Computed values

the gas-phase ion-pair formation e⁻ + AlMe2(OH) → AlMe(OH)⁺ + CH3⁻ + e⁻ was studied in PBE0-D3(BJ)//ωB97X-D3(BJ) (remark: not checked against measurements), where its thermodynamic threshold (T = 0 K) equals 10.12 eV.